Calculated properties

- SiO2 (P41212), α-cristobalite structure, in tension along [110], other stresses relaxed: DFT-r2SCAN deformation energy ΔE at 1% strain in tension 0.2 meV per atom, deformation energy ΔE at 2.5% strain in tension 1.6 meV per atom, deformation energy ΔE at 5% strain in tension 6.5 meV per atom
- HfZrO$_4$ (Pc), Sc$_\text{Hf}$–Ta$_\text{Hf}$ complex, polar orthorhombic phase, Hf and Zr in alternate (001) planes, charge 0, atom: Ta with 7 O at 1.94 to 2.21 Å, part of the defect: PBEsol ΔSCF on r2SCAN geometries (remark: such values missed their lab check, which had only other elements; the frozen core may make Ta's shifts 10 to 20% too large) Ta 4f core-level shift with respect to Ta_Hf in the +1 charge state -0.18 eV
- oxygen vacancy close to the interface between amorphous SiO$_2$ and (-201) β-Ga$_2$O$_3$, 6.1 Å into β-Ga$_2$O$_3$ from interface 1, site bonded to 4 Ga: DFT-r2SCAN (remark: one site in one model; not converged with the cell's size; the same calculation in HSE06 missed its lab check) defect effective U parameter centered on charge state +1 -0.90 eV
- In-Ga-Zn oxide (amorphous, 1:4:1 metal atomic ratio), O atom (bonded to 1 In and 2 Ga at 1.81 to 2.15 Å), quenched sample no. 6, free of defects: LAK on r2SCAN geometries (remark: such values missed their lab check; a learned potential made the glass) ¹⁷O QCC (C_Q) 4.93 MHz
- In-Ga-Zn oxide (amorphous, 2:1:3 metal atomic ratio), O atom (neighbours Ga at 1.87 Å (which has 4 O), Zn at 2.03 Å (4 O), In at 2.06 Å (3 O), Zn at 2.17 Å (4 O); 3.27 Å from the defect) at an O vacancy (charge +2; the missing O was bonded to 2 In and 2 Zn; nearest metals In at 2.4 Å, In at 2.4 Å, Zn at 2.6 Å, Zn at 3.4 Å and Zn at 3.5 Å): DFT-r2SCAN (remark: such values missed their lab check; a learned potential made the glass) ¹⁷O QCC (C_Q) -3.68 MHz, EFG tensor asymmetry 0.46
- Ga$_3$AlP$_4$ (P-43m), Cr$_\text{i}$ center, ordered alloy: r2SCAN with HSE06 band edges (remark: a lower state may be missing; a charge may not be stable; such peaks were too low in GaN) luminescence band maximum for radiative capture of an electron by the defect with charge +2 2.00 eV
- elementary step CH$_3$OH* → CH$_3$O* + H* on Ru(0001) precovered with 1.3 cyclopentadienyl groups per nm², A = 1.59 nm²: harmonic transition-state theory on RPBE//rev-vdW-DF2 log10 of the forward rate coefficient in s⁻¹ at 200 °C 7.7, log10 of the forward rate coefficient in s⁻¹ at 300 °C 8.7, log10 of the forward rate coefficient in s⁻¹ at 400 °C 9.3, log10 of the backward rate constant in site⁻¹ s⁻¹ at 300 °C and unit coverages 4.4
- COOH* fragmentation step giving CO* + OH* on a Ti$_5$Si$_3$(0001) slab with an Si/Ti mixed termination: harmonic transition-state theory on rev-vdW-DF2 (remark: this method missed its lab check on barriers; the program warned about an electronic state) log10 of the forward rate coefficient in s⁻¹ at 200 °C 11.4, log10 of the forward rate coefficient in s⁻¹ at 300 °C 11.6, log10 of the forward rate coefficient in s⁻¹ at 400 °C 11.8, log10 of the backward rate constant in site⁻¹ s⁻¹ at 300 °C and unit coverages -8.2